DFT results

zircon-type zirconium silicate (110) covered by silica(101) [I-42d] by r²SCAN+rVV10 with HSE06 band edges => valence band offset Ev(SiO2) − Ev(ZrSiO4) -0.128 eV, conduction band offset Ec(SiO2) − Ec(ZrSiO4) 1.21 eV
cubic potassium zinc fluoride (100) covered by cubic SiGe(110), fit 3 by r²SCAN+rVV10 with HSE06 band edges => valence band offset Ev(SiGe) − Ev(KZnF3) 3.50 eV, conduction band offset Ec(SiGe) − Ec(KZnF3) -1.87 eV
cubic lutetium titanate (110) covered by monoclinic hafnium trisulfide (001) by r²SCAN+rVV10 with HSE06 band edges => valence band offset Ev(HfS3) − Ev(Lu2Ti2O7) 0.225 eV, conduction band offset Ec(HfS3) − Ec(Lu2Ti2O7) -2.11 eV
tetragonal CsAuCl3(112) covered by tetragonal InGaAs2(100) [zincblende (110)] by r²SCAN+rVV10 with HSE06 band edges => valence band offset Ev(InGaAs2) − Ev(CsAuCl3) 0.884 eV, conduction band offset Ec(InGaAs2) − Ec(CsAuCl3) 0.604 eV
hexagonal molybdenum diselenide (0001) covered by aragonite-type neodymium orthoborate (011) by r²SCAN+rVV10 with HSE06 band edges (remark: 4f levels left out) => valence band offset Ev(NdBO3) − Ev(MoSe2) -0.789 eV, conduction band offset Ec(NdBO3) − Ec(MoSe2) 4.23 eV
Pm-3m SrTiO3(110) on F-43m BAs(110) by r²SCAN+rVV10 with HSE06 band edges => valence band offset Ev(SrTiO3) − Ev(BAs) -2.67 eV, conduction band offset Ec(SrTiO3) − Ec(BAs) -1.09 eV
hexagonal aluminum nitride (11-20) covered by rhombohedral SnSb2Te4(0001) by r²SCAN+rVV10 with HSE06 band edges => valence band offset Ev(SnSb2Te4) − Ev(AlN) 1.65 eV, conduction band offset Ec(SnSb2Te4) − Ec(AlN) -3.78 eV
monoclinic niobium pentoxide (001) covered by monoclinic yttrium orthosilicate (20-1) by r²SCAN+rVV10 with HSE06 band edges => valence band offset Ev(Y2SiO5) − Ev(Nb2O5) 0.0569 eV, conduction band offset Ec(Y2SiO5) − Ec(Nb2O5) 2.51 eV
cubic rubidium hydride (100) covered by hexagonal scandium oxysulfide (0001) by r²SCAN+rVV10 with HSE06 band edges => valence band offset Ev(Sc2O2S) − Ev(RbH) -0.307 eV, conduction band offset Ec(Sc2O2S) − Ec(RbH) -0.966 eV
cubic gallium arsenide (110) covered by orthorhombic LiC(101) by r²SCAN+rVV10 with HSE06 band edges => valence band offset Ev(LiC) − Ev(GaAs) -2.38 eV, conduction band offset Ec(LiC) − Ec(GaAs) 0.962 eV
F-43m GaP(110) on Fd-3m Ca2Ta2O7(110) by r²SCAN+rVV10 with HSE06 band edges => valence band offset Ev(GaP) − Ev(Ca2Ta2O7) 1.81 eV, conduction band offset Ec(GaP) − Ec(Ca2Ta2O7) 0.306 eV
Fddd SrN6(011) on P42/mnm MnF2(100) by r²SCAN+rVV10 with HSE06 band edges => valence band offset Ev(SrN6) − Ev(MnF2) -0.0472 eV, conduction band offset Ec(SrN6) − Ec(MnF2) 0.0493 eV